Simulation summary

Q: What does r²SCAN+rVV10 shifted to the HSE06 gap give for Rb3Ce2YTe6 (C2/m)?
A: The long-wavelength limit of the optical refractive index n∞ is 2.24, the optical dielectric constant is 5.01, the n(589 nm) is 2.36, the long-wavelength Δn is 0.115, the Δn at 589 nm is 0.152 and the optical absorption edge at 1 μm⁻¹ (direct transitions only) is 3.58 eV.